compound & symmetry & measured & theory & result \\
\hline
ZnPdTi₆ & Pm3̄ & - & r²SCAN+rVV10 & density 5.98 g/cm^3; signed distance to the hull of all other phases (positive above) 10 meV atom⁻¹; cohesive energy Ec 4.69 eV/atom; Fermi-level density of states 1.00 per eV per atom \\
InCdSbTe & Pmn2₁ & - & r²SCAN+rVV10 & density 5.71 g/cm^3; signed distance to the hull of all other phases (positive above) 15 meV atom⁻¹; cohesive energy Ec 2.66 eV/atom \\
rhombohedral K2Sn2O3 & R-3m & density 3.98 g/cm³ (rhombohedral) & r²SCAN+rVV10 & density 4.16 g/cm^3; signed distance to the hull of all other phases (positive above) 8 meV atom⁻¹; cohesive energy Ec 4.10 eV/atom \\
SnBaSeS & P2₁/c & - & r²SCAN+rVV10 & density 5.10 g/cm^3; signed distance to the hull of all other phases (positive above) -3 meV atom⁻¹; cohesive energy Ec 4.35 eV/atom \\
PbAu₂Ca₆Cs₂Sb₃ & P4mm & - & r²SCAN+rVV10 & density 5.34 g/cm^3; signed distance to the hull of all other phases (positive above) 97 meV atom⁻¹; cohesive energy Ec 3.29 eV/atom; Fermi-level density of states 0.25 per eV per atom \\
MoNi4Cu2Pb & I-4m2 & - & DFT-r2SCAN & density 9.86 g/cm^3; signed distance to the hull of all other phases (positive above) 73 meV atom⁻¹; cohesive energy Ec 4.31 eV/atom; Fermi-level density of states 0.60 per eV per atom \\
Bi₇NdLa₇IO₃₂ & P1 & - & DFT-r2SCAN & density 7.51 g/cm^3; signed distance to the hull of all other phases (positive above) 46 meV atom⁻¹ \\
ordered Sn₀.₅Ge₀.₅F₃ & P1 & - & r²SCAN+rVV10 & density 4.96 g/cm^3; cohesive energy Ec 4.23 eV/atom \\
W₂V₃O₁₂ & Pbcn & - & DFT-r2SCAN & density 4.39 g/cm^3; signed distance to the hull of all other phases (positive above) 66 meV atom⁻¹; cohesive energy Ec 6.19 eV/atom; Fermi-level density of states 0.18 per eV per atom \\
OsRuLaSi₂ & I4̄m2 & - & DFT-r2SCAN & density 9.01 g/cm^3; signed distance to the hull of all other phases (positive above) -3 meV atom⁻¹; cohesive energy Ec 6.39 eV/atom; Fermi-level density of states 0.39 per eV per atom \\
Mo₆MgCaSe₈ & P1̄ & - & DFT-r2SCAN & density 6.05 g/cm^3; signed distance to the hull of all other phases (positive above) 16 meV atom⁻¹; cohesive energy Ec 4.49 eV/atom \\
Ta₅Ba₂O₉ & P4/mmm & - & DFT-r2SCAN & density 10.35 g/cm^3; cohesive energy Ec 7.17 eV/atom; Fermi-level density of states 0.127 per eV per atom \\